Calculations on LaFe4P12 (space group Im-3) with rev-vdW-DF2 yield a theoretical band gap E_g of 0.00 eV. In the lab, LaFe4P12 (Im-3) shows a band gap of 0 eV (LaFe4P12 type, a metal, no gap).
With GGA-PBEsol, we obtain for HfZrO4 (HZO) (space group P-4m2) (-1.5% (001) biaxial strain) a theoretical band gap E_g of 4.34 eV.